Calculations on In_4 adsorbed on a 2D h-BN monolayer (unreacted with the surface) with rev-vdW-DF2 (remark: the same calculation in r2SCAN+rVV10 missed its lab check) yield an energy of the heaped or upright form less the flat-lying form of 0.43 eV. Calculations on a cluster of 6 Ru atoms on the bare (010) surface of α-MoO3 (unreacted with the surface) with HSE06+D3(BJ)//r²SCAN+rVV10 (remark: the same calculation in r2SCAN+rVV10 missed its lab check; the program warned about an electronic state) yield an energy of the heaped or upright form less the flat-lying form of 0.21 eV. With r²SCAN+rVV10, we obtain for a 3-atom ruthenium cluster supported on β-Si3N4(10-10) bearing 4.5 NH2 and 4.5 NH per square nanometre (unreacted with the surface) (remark: this method missed its lab check; may include a change of the surface itself; rests on an intact structure that is metastable against reacting with the surface) an energy of the heaped or upright form less the flat-lying form of 0.05 eV. With r²SCAN+rVV10, we obtain for Cu_3/(2×2)-O/Ru(0001) (θ_O = 0.25 ML, O at hcp sites) (unreacted with the surface) (remark: this method missed its lab check; the slab's magnetism may be an artefact) an energy of the heaped or upright form less the flat-lying form of 1.37 eV. With DFT-PBEsol, we obtain for a 3-atom Mo nanocluster on a single-layer 1T-PtSe2 nanosheet (unreacted with the surface) (remark: the same calculation in r2SCAN+rVV10 missed its lab check; rests on an intact structure that is metastable against reacting with the surface; a lower structure may have been missed; the flat form isn't level) an energy of the heaped or upright form less the flat-lying form of 0.54 eV. Calculations on a 2-atom Cu cluster on hydroxylated α-Al2O3(0001), with 15.3 bridging OH per nm² (unreacted with the surface) with r²SCAN+rVV10 (remark: this method missed its lab check; may include a change of the surface itself) yield an energy of the heaped or upright form less the flat-lying form of -0.93 eV. With DFT-PBEsol, we obtain for Mo2 supported on trimethylsilylated α-cristobalite SiO2(101) with OSiMe3 and OH surface densities of 2.4 and 2.4 nm⁻², respectively (unreacted with the surface) (remark: the same calculation in r2SCAN+rVV10 missed its lab check; an atom lies within the surface; may include a change of the surface itself; rests on an intact structure that is metastable against reacting with the surface) an energy of the heaped or upright form less the flat-lying form of -0.19 eV. Calculations on 6-atom aluminum cluster on the (111) surface of iridium (unreacted with the surface) with RPBE (remark: the same calculation in r2SCAN+rVV10 missed its lab check) yield an energy of the heaped or upright form less the flat-lying form of 1.61 eV.